1. Pd5Ni [P4/mmm]: PBEsol+SOC density of states N(E) averaged over approximately E_F ± 0.2 eV 1.761 states/eV per atom, maximum spin magnetic moment on a single atom 0.859 μB, maximum magnitude of the site-projected orbital moment 0.090 μB
2. LaIrPt [Imma], on the lattice of LaIrNi: DFT (PBEsol) density of states N(E) averaged over approximately E_F ± 0.2 eV 0.607 states/eV per atom, direction-averaged Drude plasma frequency 3.991 eV, orientation-averaged ρλ product 13.47 10⁻¹⁶ Ω m²
3. YPt2In [Fm-3m], on the lattice of ScPt2In: LDA (VWN) density of states N(E) averaged over approximately E_F ± 0.2 eV 0.419 states/eV per atom, mean Fermi velocity ⟨v_F⟩ 8.360 10⁵ m/s
4. trigonal Ge3S2Se2Te2 [P3m1]: TM density of states N(E) averaged over approximately E_F ± 0.2 eV 0.524 states/eV per atom